DFT results

formula  case  functional  remark  result
the aqueous cleavage of the Si-Ge bond of SiH3-GeH3 (a cluster model of SiGe) by HF with H3O⁺  3 further explicit waters, etchant at 1 mol/L, its parts already together, direct path with no adduct  ωB97M-V/SMD//B3LYP-D4  this method missed its lab check; the change with temperature is unreliable; ωB97M-V's barriers for Ge and SiGe are far above those from measured etch rates  activation free energy at 80 °C (largest rise from the reactants or any earlier minimum) 127.3 kJ mol⁻¹; log10(k_Eyring/s⁻¹) per bond at 80 °C with 1 mol/L pre-associated etchant -6.0
H3O⁺-promoted hydrolysis of the Si–N bond of the Si3N4 model cluster Si(OH)3-NHSiH3 in water  6 further explicit waters, etchant at 1 mol/L, associative path  ωB97M-V/SMD//B3LYP-D4  this method missed its lab check; the change with temperature is unreliable; ωB97M-V's Si-N barriers are far below those from measured etch rates  activation free energy at 80 °C (largest rise from the reactants or any earlier minimum) 45.9 kJ mol⁻¹; log10 of the reaction rate per bond in 1/s from the Eyring equation at 80 °C with 1 M etchant 6.1; activation free energy at 160 °C (largest rise from the reactants or any earlier minimum) 62.6 kJ mol⁻¹; log10 of the reaction rate per bond in 1/s from the Eyring equation at 160 °C with 1 M etchant 5.4